DFT results

Task: estimate the RPBE result for one helium atom captured by a single vacancy in cobalt metal (space group P6_3/mmc) (ferromagnetic, He next to 12 Co).
Answer: lowest of the three local vibrational mode energies of He (host atoms fixed) 47 meV, second-lowest of the three local vibrational mode energies of He (host atoms fixed) 47 meV and highest He vibrational frequency ħω in the rigid-lattice approximation 50 meV

Q: What does LAK on r2SCAN geometries give for the 18 Ga atoms in amorphous In-Ga-O with In:Ga = 3:1 (defect-free, quenched sample 8) (remark: such values missed their lab check; a learned potential made the glass)?
A: The ⁷¹Ga C_Q magnitude averaged over all sites is 18.4 MHz, the magnitude of the ⁷¹Ga quadrupole coupling constant C_Q averaged over the 8 atoms with 4 O nearest neighbors is 20.7 MHz and the magnitude of the ⁷¹Ga quadrupole coupling constant C_Q averaged over the 9 atoms with 5 O nearest neighbors is 16.1 MHz.

Q: What does RPBE//rev-vdW-DF2 give for the reaction NiCp(NO)* → Ni(cyclo[CCHCHCHCH])(NO)* + H* on Ni/Si-terminated NiSi(111) precovered with 2.6 H per nm² (1.16 nm² cell) (remark: the layer rearranges into a higher form than its reference, and a lower one may exist)?
A: The activation energy from the adsorbed reactant is 1.57 eV, the E_TS − E(gas-phase reactant) is 1.05 eV and the ΔΔE_TS (covered − clean, each vs. gas phase) is 0.45 eV.

Task: estimate the DD-r2SCAN result for a vacancy of O in MgO (space group Fm-3m) (net spin 0 μB at charge +2 and 1 μB at charge +1) (remark: such values missed their lab check).
Answer: vertical PL energy, conduction band electron captured by the defect at q = +2 3.67 eV, E_opt (vertical), electron photoionization to the conduction band from charge +1 6.30 eV, vertical emission energy for radiative hole capture at charge state +1 2.32 eV and vertical optical ionization energy, hole to the valence band, initial charge state +2 4.95 eV

Q: What does r2SCAN+rVV10 give for a C atom (bonded to 3 H and C; one of 6 alike) of intact adsorbed SiH2(NHtBu)2 on clean Ru(0001) (coverage 0.63 per nm²) (remark: at best metastable, as a reacted form is lower)?
A: The bond length d(C-H) is 1.09 Å, the bond distance R(C–C) is 1.53 Å and the height above the topmost non-hydrogen atom of the adsorbate-free surface is 4.3 Å.

Task: estimate the r2SCAN with semicore states result for an In atom (bonded to 6 O at 2.09 to 2.30 Å) in amorphous In-Ga-Zn-O (In:Ga:Zn = 3:2:1) (defect-free, quenched sample 4) (remark: such values missed their lab check, which had only other elements; a learned potential made the glass).
Answer: C_Q(¹¹⁵In) -173 MHz

Task: estimate the r2SCAN+rVV10 result for FE ZrO2(001) (Pca2_1) between Si-terminated WSi2(001) plates with no voltage across them (8 cation planes thick, tetragonal WSi2 strained to fit the film, abrupt single-domain model, polarization counted from cubic fluorite, polarized from bottom to top, with one O moved from the film's outermost layer into the electrode at the top interface, one per 53 Å², neutral cell, planes counted from the interface that the polarization points away from) (remark: not checked against measurements).
Answer: DOS at the Fermi level in cation layer 7 0.0044 per eV per cation and DOS at the Fermi level in cation layer 8 0.057 per eV per cation

Q: What does DFT-r2SCAN give for a vacancy of Si next to interstitial H in 4H-SiC (space group P63mc) (on the quasi-cubic site of Si, net spin 1 μB at charge -2 and 0 μB at charge -3) (remark: this method missed its lab check)?
A: The ε(-2/-3) − E_v is 2.26 eV and the E_c − ε(-2/-3) is 0.35 eV.

Q: What does LAK on r2SCAN geometries give for an O atom (bonded to 1 In and 2 Ga; 3.92 Å from the defect) (the higher in coupling of 2 such) at interstitial H (charge -1; as a hydroxyl; nearest metals Zn at 2.3 Å, Ga at 2.5 Å, In at 2.7 Å, In at 3.0 Å and Ga at 3.1 Å) in amorphous In-Ga-Zn-O (In:Ga:Zn = 2:3:1) (remark: such values missed their lab check; a learned potential made the glass; it may ionize in a larger cell; metals trap two of the electrons, and in HSE06 such forms are almost never as stable as charge +1; includes a lasting rearrangement of the glass)?
A: The ¹⁷O NMR quadrupolar coupling parameter C_Q is 3.91 MHz.

Q: What does HISS give for oxygen vacancy in amorphous In–Ti–O (In:Ti = 5:1) (remark: a learned potential made the glass; not checked against measurements)?
A: The site-to-site spread (SD) of the lowest single-jump vacancy barrier, q = +2 is 0.40 eV.

Q: What does r2SCAN with semicore states give for a Zn atom (bonded to 4 O at 1.88 to 1.97 Å) in amorphous Ga-Zn-O with Ga:Zn = 1:2 (defect-free, quenched sample 6) (remark: such values missed their lab check; a learned potential made the glass)?
A: The C_Q(⁶⁷Zn) is 15.9 MHz.

Task: estimate the RPBE//rev-vdW-DF2 result for the reaction CH3CH2OH* → CH3CHOH* + H* on Mo(110) precovered with 10.7 CO per nm² (1.12 nm² cell) (remark: the reactant is unbound in this method, so this means little).
Answer: activation energy from the adsorbed reactant 1.74 eV